Simulation summary

We ran r2SCAN+rVV10//rev-vdW-DF2 on CH3(ads) → CH2(ads) + H(ads) on Ru(0001) (CH3 precoverage 6.9 nm⁻²) (surface cell area 1.02 nm²) (remark: not checked against measurements) and found that its reaction energy (each species adsorbed separately) is 0.12 eV. We ran rev-vdW-DF2 on the elementary step CH3N(CH2)CH2* + * → CH3N(CH)CH2* + H* on Mo(110) (remark: not checked against measurements) and found that its reaction energy (each species adsorbed separately) is -0.39 eV.